Experimentally, Na2Ti3O7 (P21/m) has an optical gap of 3.7 eV (pristine, undoped, UV-vis diffuse reflectance). We ran DD-r2SCANH on monoclinic Na2Ti3O7 in P21/m and found that its calculated band gap is 5.8 eV.
We ran r2SCAN meta-GGA on orthorhombic Ca5LaPd6 in Cmmm and found that its calculated band gap is 0.0 eV.